Simulation summary

We ran r2SCAN+rVV10 on the reaction B-O + HCl → B-Cl + H-O of one molecule with one B-O bond in BPSG oxide with atomic ratios B/Si = 3/14 and P/Si = 2/14 (simulation cell Si$_{28}$B$_6$P$_4$O$_{75}$) (at one 1.37 Å bond picked for a low transition state, with the attacked B bonded to 3 O, and the leaving O to 1 B and 1 Si at an angle of 118° to the bond, with the molecule beside it, before it reacts) (remark: the glass is a bond-switching model) and found that its d(B–O) between the attacked and leaving atoms is 1.37 Å, its B···Cl separation of the attacked centre and the guest molecule's Cl is 4.67 Å, its distance between the Cl of the molecule and the transferred H is 1.33 Å and its distance between the leaving O and the transferred H is 4.08 Å. We ran r2SCAN+rVV10 on the reaction B-O + NH3 → B-NH2 + H-O of one molecule with one B-O bond in borosilicate glass (BSG) with 4 B atoms per 15 Si atoms (Si$_{30}$B$_8$O$_{72}$ cell) (at one 1.37 Å bond picked for a low transition state, with the attacked B bonded to 3 O, and the leaving O to 1 B and 1 Si at an angle of 124° to the bond, in the product) (remark: the glass is a bond-switching model) and found that its d(B–O) between the attacked and leaving atoms is 3.13 Å, its B···N separation of the attacked centre and the guest molecule's N is 1.43 Å, its distance between the N of the molecule and the transferred H is 1.81 Å and its distance between the leaving O and the transferred H is 0.98 Å.